Simulation summary

Pd5CdSe (P4/mmm) | r2SCAN meta-GGA | density of states within about 0.4 eV of the Fermi level: 0.355 states/eV per atom
ZrTiSi4 (F222), neutral Si vacancy (next to 9 Si, 2 Ti and 3 Zr), 36-atom cell | DFT (PBE) | density of states within about 0.4 eV of the Fermi level: 0.441 states/eV per atom
triclinic ordered Hf$_{1.5}$Zr$_{1.5}$CN (No. 1) | r2SCAN meta-GGA | density of states within about 0.4 eV of the Fermi level: 0.449 states/eV per atom
rhombohedral titanium aluminum carbide Ti$_{3}$AlC (No. 166) | r2SCAN meta-GGA | density of states within about 0.4 eV of the Fermi level: 0.624 states/eV per atom
trigonal Hf-Ti compound HfTi$_{2}$ (No. 164), neutral point defect $\mathrm{Ti_{Hf}}$, 24-atom supercell | DFT (PBEsol) (remark: doubtful: the average over energy may be far from the value at the Fermi level itself, and can even change the other way) | density of states within about 0.4 eV of the Fermi level: 1.179 states/eV per atom
orthorhombic W$_{3}$GeSi$_{5}$ (No. 42), point defect $\mathrm{Al_{Si}}$ (next to 3 Ge, 2 Si and 5 W), substitution level 1/15 | DFT (PBE) | density of states within about 0.4 eV of the Fermi level: 0.176 states/eV per atom
trigonal YBr (yttrium monobromide) (No. 164), point defect $\mathrm{La_{Y}}$, 25% La doping | DFT (PBEsol) | density of states within about 0.4 eV of the Fermi level: 1.027 states/eV per atom
rhombohedral ordered PdSe$_{0.75}$S$_{1.25}$ (No. 146) | WC | density of states within about 0.4 eV of the Fermi level: 0.562 states/eV per atom